Calculated properties

Zn2Cd2STe3 (R3m, #160) was studied in B1WC, where its calculated smallest direct gap equals 0.915 eV.